Calculated properties

## pre-reaction complex of the gas-phase ligand exchange TaH3Br2 + BH3 → TaH4Br + BH2Br, multiplicity: singlet
ωB97X-D3(BJ) results
Mayer bond order (MBO) of the additional H–B bond linking the reactants: 0.60
Hirshfeld group charge Q of the atoms originating from the first reactant: 0.05 e